First-principles data

rev-vdW-DF2 gives trigonal Sr₂Au₆Ge₃ (P31m, No. 157) an electronic density of states near the Fermi level (within about 0.4 eV) of 0.397 states/eV per atom. DFT-PBEsol predicts that tetragonal Mg₄AgIn₅ (P4/mmm, No. 123) has an electronic density of states near the Fermi level (within about 0.4 eV) of 0.375 states/eV per atom. WC predicts that orthorhombic Ni₃Pt₃Al₂ (Fmmm, No. 69) has an electronic density of states near the Fermi level (within about 0.4 eV) of 0.814 states/eV per atom, a spin polarization ratio near the Fermi energy of -20.11 % and a maximum local spin moment of 0.391 μB. DFT-HSE06 predicts that a Ti(Zr) center in tetragonal Zr₄AuAs (P4/mcc, No. 124) (1 in 16) has an electronic density of states near the Fermi level (within about 0.4 eV) of 0.611 states/eV per atom. DFT-PBEsol gives cubic Hf₃AuN (Pm-3m, No. 221) an electronic density of states near the Fermi level (within about 0.4 eV) of 0.548 states/eV per atom. optB86b-vdW gives a Ge(Al) center in cubic Pt₇Al (Fm-3m, No. 225) (1 in 4) an electronic density of states near the Fermi level (within about 0.4 eV) of 0.984 states/eV per atom. DFT-HSE06 gives Pt substituting for Ni (site 1 of 2) in Ni3Al2 (Fdd2) (1 in 18) an electronic density of states near the Fermi level (within about 0.4 eV) of 0.361 states/eV per atom. DFT-HSE06 gives a Zr(Ca) center in orthorhombic CaCu₂O₃ (Pmmn, No. 59) (1 in 8) an electronic density of states near the Fermi level (within about 0.4 eV) of 0.173 states/eV per atom. DFT-r2SCAN predicts that a neutral Co(Ta) center (site 2 of 2) in hexagonal Ta₃NbCo₁₂ (P-6m2, No. 187) (48-atom cell) has an electronic density of states near the Fermi level (within about 0.4 eV) of 0.833 states/eV per atom, a spin polarization ratio near the Fermi energy of -56.32 % and a maximum local spin moment of 1.943 μB. r²SCAN+SOC gives a neutral Asᵢ center in tetragonal La₂Ir₄GeAs₃ (P-4m2, No. 115) (30-atom cell) an electronic density of states near the Fermi level (within about 0.4 eV) of 0.473 states/eV per atom. r²SCAN-L predicts that a neutral Hᵢ center in orthorhombic CdSn₇O₈ (Pmm2, No. 25) (32-atom cell) has an electronic density of states near the Fermi level (within about 0.4 eV) of 0.086 states/eV per atom. AM05 predicts that orthorhombic NbPtSi (Pnma, No. 62) has an electronic density of states near the Fermi level (within about 0.4 eV) of 0.575 states/eV per atom. DFT-PBEsol predicts that a neutral V(Cr) center in tetragonal CrPt₅P (P4/mmm, No. 123) (28-atom cell) has an electronic density of states near the Fermi level (within about 0.4 eV) of 0.728 states/eV per atom, a spin polarization ratio near the Fermi energy of 58.27 %, a cell spin magnetic moment of 8.008 μB and a maximum local spin moment of 2.756 μB. r²SCAN+SOC predicts that Sc substituting for Ta (site 1 of 2) in TiTa2NbC4 (P4mm) (1 in 8) has an electronic density of states near the Fermi level (within about 0.4 eV) of 0.284 states/eV per atom. vdW-DF predicts that Mo substituting for Mn in MnIr7 (I4/mmm) (1 in 4) has an electronic density of states near the Fermi level (within about 0.4 eV) of 0.897 states/eV per atom, a spin polarization ratio near the Fermi energy of 4.66 %, a cell spin magnetic moment of 3.388 μB and a maximum local spin moment of 3.280 μB. DFT-r2SCAN predicts that a neutral V(Zn) center in hexagonal CaCu₂Zn₃ (P6/mmm, No. 191) (36-atom cell) has an electronic density of states near the Fermi level (within about 0.4 eV) of 0.433 states/eV per atom.